DFT results

Formula & Symmetry & System & Theory & Result \\
\hline
VMoC$_2$ & P$\bar{3}$m1 & - & PET-OMat-S (machine-learned potential) & lowest optical phonon at the zone centre (negative if imaginary) 179.5 cm⁻¹ \\
SnGaPt$_2$Ca(101) surface & P4/nmm & thickness t = 7.9 Å & HSE & work function 3.37 eV \\